Calculated properties

## rock-salt MgO with 1 Be for Mg in 16 formula units, (001) film at +1% biaxial strain, space group Cm, pseudocubic axes a ≤ b
LDA results
remark: the same calculation in r2SCAN+rVV10 missed its lab check; r2SCAN+rVV10 missed a lab check of how strain shifts anatase's soft mode
soft-mode fraction of the ionic dielectric constant along a: 0.23
soft-mode fraction of the ionic dielectric constant along b: 0.23
soft-mode dielectric strength normalised to the sum over all polar phonons (E ∥ c): 0.10